Calculated properties

Q: What does DFT-r2SCAN give for an O atom (bonded to 1 Ga and 3 Zn; 3.51 Å from the defect) at an O vacancy (charge 0; the missing O was bonded to 2 In and 2 Zn; nearest metals In at 1.5 Å, Zn at 2.3 Å, In at 2.3 Å, Zn at 3.3 Å and Ga at 3.4 Å) in low-density a-InGaZnO4 (ρ = 5.24 g/cm³) (remark: not checked against measurements; a learned potential made the glass; with the core hole its sign may differ)?
A: The initial-state O 1s binding energy relative to the average for oxygen in the defect-free film is 0.12 eV and the O 1s binding energy shift in the initial-state approximation, relative to the same atom without the defect is 0.10 eV.